{"compound": "β-silicon nitride", "system": "vanadium substituting for silicon, net charge: -1, number of unpaired electrons: 2", "method": "r2SCAN", "minimum vanadium–nitrogen separation r_min [angstrom]": 1.88, "bond-stretching force constant k between V and its nearest N neighbor [eV/Å²]": 16.0, "interatomic distance r(V–N) to the 2nd through 3rd closest N atoms [angstrom]": 1.93, "V–N stretching force constant for the 2nd to 3rd nearest N atoms [eV/Å²]": 13.3, "d(V–N) for the 4th nearest N atom [angstrom]": 1.95, "V–N stretching force constant for the 4th nearest N atom [eV/Å²]": 11.5}